Calculated properties

isolated slab with 6 metal-atom layers built from bulk ferroelectric Pca21 Hf0.5Zr0.5O2 in the (100) orientation, polar axis c, Hf and Zr in alternate planes, at +1.5% biaxial strain, bare by r2SCAN+rVV10 (remark: not checked against measurements; it may have no barrier to the lower form; only metastable) => average bond length in cation layer 1 from the positive polar surface 2.063 Å, average bond length in cation layer 2 from the positive polar surface 2.122 Å, average bond length in cation layer 3 from the positive polar surface 2.138 Å, average bond length in cation layer 4 from the positive polar surface 2.139 Å, average bond length in cation layer 5 from the positive polar surface 2.126 Å, average bond length in cation layer 6 from the positive polar surface 2.061 Å
the reaction Mo((CH3)3CN)2(N(CH3)2)2* + H* → Mo((CH3)3CN)2(N(CH3)2)* + HN(CH3)2* on Mo(321) by optB88-vdW//rev-vdW-DF2 (remark: the same calculation in rev-vdW-DF2 missed its lab check; only an estimate, as no saddle converged) => energy barrier measured from the isolated adsorbed reactants 1.71 eV
an adatom of S on free-standing monolayer GeS (puckered) by r2SCAN+rVV10+SOC (remark: such values missed their lab check) => trap level Et − Ev (0/+1) -0.23 eV, trap depth Ec − Et (0/+1) 2.19 eV, Fermi-level position of the +1/0 charge-state transition, with the vacuum level as zero -5.57 eV, trap level Et − Ev (-1/0) 1.91 eV, trap depth Ec − Et (-1/0) 0.05 eV, Fermi-level position of the 0/-1 charge-state transition, with the vacuum level as zero -3.43 eV
clean Co(0001), band of the in-plane vibration of H bonded to three Co (the higher in wavenumber of 2 such; one mode per cell) at the reacting site after the step EtSH → SEt* + H* (EtSH dissociates at a bond to H), 0.8 nm² cell by PBEsol (remark: not checked against measurements; the product may have lower forms) => IR intensity per cell with the field normal to the surface 0.2 km/mol
InAl7N8 (Cm), Cr-for-In substitution, an ordered alloy by HSE06 (remark: this method missed its lab check on levels) => ZPL energy for hole capture by the 0 charge state 2.52 eV, Franck–Condon shift for hole capture at charge 0 0.81 eV, average phonon energy ⟨ħω⟩ for hole trapping at a defect of charge 0 84 meV, lower-bound Huang-Rhys factor for capture of a hole by the defect with charge 0 9.6, classical barrier ΔEb for non-radiative hole capture in the 0 charge state 0.90 eV, PL peak position for radiative hole capture by the 0 charge state 1.71 eV
amorphous indium zinc oxide with an atomic In:Zn ratio of 1:2, O atom (neighbours Zn at 1.92 Å (which has 3 O), Zn at 1.96 Å (4 O), Zn at 2.03 Å (4 O), Zn at 2.06 Å (5 O); 2.75 Å from the defect) at an O vacancy (charge +2; the missing O was bonded to 1 In and 3 Zn; nearest metals In at 2.3 Å, Zn at 2.4 Å, Zn at 2.5 Å, Zn at 2.7 Å and Zn at 3.3 Å) by r2SCAN (remark: not checked against measurements; a learned potential made the glass; without the cell's charged background, about 0.2 eV higher per unit of positive charge; with the core hole its sign may differ) => initial-state O 1s core-level binding energy shift relative to the O average in the defect-free film 0.52 eV, initial-state oxygen 1s core-electron binding energy minus that of the same atom without the defect 0.55 eV
gaseous SiHEt2, name: diethylhydridosilicon by ωB97X-D3(BJ) => ZPE correction 3.805 eV
sphalerite-structure AlN:(Zn,Ta) with 33.3 at.% Zn and 16.7 at.% Ta relative to all cations, stress-free, one quasi-random Al24Zn16Ta8N48 cell by r2SCAN+rVV10 => effective coordination number of Al 3.9, average length of bonds to Al 1.891 Å, effective coordination number of Ta 3.9, average length of bonds to Ta 1.939 Å, effective coordination number of Zn 3.7, average length of bonds to Zn 2.022 Å
Si-Si scission by HF2⁻(aq) (Si model cluster: SiH2(OH)-SiF3), 3 further explicit waters, etchant at 1 mol/L, associative path by ωB97M-V/C-PCM//B3LYP-D4 (remark: this method missed its lab check) => ΔG(separated reactants → reactant complex) at 25 °C 4.4 kJ mol⁻¹, G(TS1) − G(separated reactants) for Si–F formation at 25 °C 20.5 kJ mol⁻¹, ΔG for forming the first intermediate, an adduct, from the separate reactants at 25 °C -1.0 kJ mol⁻¹, Gibbs free energy of TS2 (Si–Si bond cleavage) relative to the separated reactants at 25 °C 6.4 kJ mol⁻¹, relative free energy of the bond-cleaved second intermediate bearing a new group on its center (25 °C, sum of isolated reactants set to zero) -4.5 kJ mol⁻¹, ΔG(TS3) vs. separated reactants (Si–F formation, H transfer, 25 °C) 11.6 kJ mol⁻¹
free-electron attachment to gas-phase Ti(NH3) producing the atomic titanium anion and neutral NH3 by r2SCAN-D4//ωB97X-D3(BJ) (remark: not checked against measurements) => reaction threshold energy from thermochemistry at 0 K 0.13 eV
Si-terminated fluorite CoSi2(111) / Si-terminated fluorite NiSi2(111) junction, listed from the bottom up, strained by up to 0.7%, close-packed rows parallel by r2SCAN + Landauer transport (remark: this method missed its lab check on sharp joins of pure metals; an idealized interface) => area-specific resistance 2.19 fΩ m², average reflected fraction of electrons incident from the lower CoSi2 crystal 66.7 %, R̄ (incident from the upper NiSi2) 53.1 %, Landauer conductance divided by cross-sectional area 0.2737 ×10¹⁵ S/m²
splitting of a free MnBr(CO)5 molecule into neutral Mn(CO)5 and Br fragments by ωB97M-V//ωB97X-D3(BJ) (remark: not checked against measurements) => bond dissociation energy at 0 K 2.87 eV
the gas-phase reaction Al(NEt2)3 + NH3 → Al(NH2)(NEt2)2 + HNEt2 by ωB97M(2)//PBE0-D3(BJ) (remark: not checked against measurements) => 298 K reaction enthalpy -4.1 kJ mol⁻¹
6-cation-layer rutile (P42/mnm) TiO2(101) slab in vacuum, 2×1 cell, with 1 NH3 taken up on each face per 50 Å² cell by LDA on r2SCAN+rVV10 geometries (remark: not checked against measurements; these methods wrongly put other TiO2 phases below rutile) => energy relative to bulk rutile (P42/mnm) and isolated NH3 at 0 K 211.3 meV per cation
Al(N(CH3)2)3 adsorbed on Al/Rh-terminated RhAl(110) precovered with 12.4 F per nm², 1.77 nm² cell by rev-vdW-DF2 (remark: this method missed its lab check on clean surfaces; the surface itself rearranges; the layer rearranges into a higher form than its reference, and a lower one may exist; an adsorbed state may be short-lived; the layer has a lower arrangement that the search missed; may include a further rebuilding of the surface; it binds differently on the clean surface) => shift in adsorption energy vs. the clean surface (positive if weaker) 0.10 eV
amorphous indium gallium oxide with an atomic In:Ga ratio of 1:2, In atom (bonded to 5 O; 3.89 Å from the defect) at an O vacancy holding one H (charge -1; as H on metal; the missing O was bonded to 4 In; nearest metals In at 2.0 Å, In at 2.1 Å, In at 2.2 Å, In at 2.8 Å and Ga at 3.3 Å) by LAK on r2SCAN geometries (remark: such values missed their lab check, which had only other elements; a learned potential made the glass; metals trap two of the electrons, and in HSE06 such forms are almost never as stable as charge +1) => ¹¹⁵In nuclear quadrupole coupling constant (C_Q) -135 MHz
Cl atom adsorbed on the clean Ru(10-10) surface, coverage 1.09 per nm² by rev-vdW-DF2 (remark: the same calculation in r2SCAN+rVV10 missed its lab check) => adsorption energy E_ads (negative = exothermic) -4.04 eV, binding energy relative to ½ Cl2 (negative = more stable than ½ Cl2) -2.63 eV
the gas-phase dissociative ionization e⁻ + SiF3(OEt) → SiF2(OEt) + F⁺ + 2 e⁻ by PBE0-D3(BJ)//ωB97X-D3(BJ) (remark: not checked against measurements) => reaction threshold energy from thermochemistry at 0 K 24.19 eV
(001) face of bare monoclinic HfO2, ordered monolayer of the phosphonic acid C11H25O3P (R-PO(OH)2 → RPO3H* + H*, R = undecyl, H* on a surface anion), 2.53 molecules per nm², 2 per cell by rev-vdW-DF2 (remark: this kind of calculation missed its lab check; such tilts were far too large; protons moved, so the layer isn't quite the equation's product; includes a rearrangement of the surface) => average tail tilt angle from the surface normal 63.5 deg
clean Cu(111), surface Cu atom (bonded to 9 Cu, and to Mo of the adsorbate; 0.2 Å below the adsorbate-free surface's top heavy atom) beside intact adsorbed MoCl5, coverage 1.14 per nm² by PBEsol ΔSCF on r2SCAN+rVV10 geometries (remark: its lab check passed, but had no case like this; may include a change of magnetic state) => copper 2p3/2 electron binding energy below the Fermi level after calibration against a single experimental peak 932.85 eV, Cu 2p3/2 BE shift from the substrate signal 0.03 eV
an isolated pair of neutral B and Bi atoms, lowest electronic state found, head-on collision, by centre-of-mass energy by scalar-relativistic MP2 (remark: not checked against measurements; lacks spin-orbit coupling, which matters here) => distance of closest approach at 1 eV 1.621 Å, distance of closest approach at 3 eV 1.535 Å, distance of closest approach at 10 eV 1.366 Å, distance of closest approach at 30 eV 1.147 Å, distance of closest approach at 100 eV 0.881 Å
decomposition of adsorbed Ti(CH3CH(CH3)OH)(NH) to adsorbed Ti(NH) and CH3CH(CH3)OH species on the N/Ti-terminated (100) surface of TiN by rev-vdW-DF2 (remark: this method missed its lab check) => activation energy from the adsorbed reactant 0.92 eV
gaseous FeH2, name: iron dihydride by B2GP-PLYP-D3(BJ)//ωB97X-D3(BJ) (remark: not checked against measurements) => first vertical ionization energy 9.92 eV, adiabatic IP (cation undergoes rearrangement) 7.54 eV
gaseous Co(HCOO)(CO)3 by ωB97X-D3(BJ) => dipole moment μ 2.67 D
La5B2N6 (C2/m), r2SCAN structure, axes b < c < a by PBEsol + Boltzmann transport with a constant relaxation time (remark: the same calculation in r2SCAN missed its lab check on Hall coefficients for a constant mean free path; so anisotropic that a polycrystal's value can lie far from the mean) => 295 K ordinary Hall coeff. (low field, avg. over directions, − for electrons, + for holes) -22.2 ×10⁻¹⁰ m³/C
low-density amorphous structure of InGaZnO4 at 5.24 grams per cubic centimetre, O atom (bonded to 3 In; 2.55 Å from the defect) at interstitial H (charge -1; as a hydroxyl; nearest metals Zn at 2.3 Å, Zn at 2.6 Å, In at 2.9 Å, In at 3.0 Å and In at 3.3 Å) by r2SCAN (remark: not checked against measurements; a learned potential made the glass; metals trap two of the electrons, and in HSE06 such forms are almost never as stable as charge +1; without the cell's charged background, about 0.2 eV higher per unit of positive charge; with the core hole its sign may differ) => initial-state O 1s core-level binding energy shift relative to the O average in the defect-free film -0.38 eV, initial-state oxygen 1s core-electron binding energy minus that of the same atom without the defect 0.11 eV
wurtzite-type Al0.83Sc0.17N with gadolinium substituted on 12.5% of the cation sites, stress-free, one quasi-random Al34Sc8Gd6N48 cell, single domain by LDA (remark: the same calculation in r2SCAN+rVV10 missed its lab check) => piezoelectric coefficient d33 20.1 pm/V, piezoelectric coefficient d31 -7.8 pm/V, piezoelectric coefficient d15 -3.9 pm/V, effective piezoelectric coefficient d33,f of a clamped film along c 10.87 pm/V
gas-phase I⁺ formation via e⁻ + MnI → Mn + I⁺ + 2e⁻ by PBE0-D3(BJ)//ωB97X-D3(BJ) (remark: not checked against measurements; includes a large, rough spin-orbit shift) => reaction threshold energy from thermochemistry at 0 K 12.88 eV
gaseous Ru(acac)⁻, quintet, anion of: (acetylacetonato)ruthenium by r2SCAN-D4//ωB97X-D3(BJ) (remark: the triplet is spin-contaminated, so the true gap may differ much) => electronic energy difference (triplet minus quintet) 0.32 eV
GaAs (gallium(III) arsenide), H interstitial defect next to an As-site vacancy, charge +1, spin 1/2, about Cs symmetry, nucleus: Ga with 4 As at 2.45 to 2.47 Å, 4.09 Å from the atom with the most spin, mean of 2 alike by r2SCAN on HSE06 geometries (remark: this charge is never the stable one) => Voronoi spin population of the atom 0.019 electrons
gaseous Nb(NtBu)⁻, triplet, anion of: (tert-butylimido)niobium by ωB97X-D3(BJ) => R_Nb–N 1.766 Å
t-phase HfO2 (P42/nmc) with 6.25% Sc (cation-site basis) and 1.56% compensating O vacancies (O-site basis), stress-free, one quasi-random Hf30Sc2O63 cell by LDA (remark: the same calculation in r2SCAN+rVV10 missed its lab check) => energy relative to the polar orthorhombic Pca2_1 phase 43.5 meV per formula unit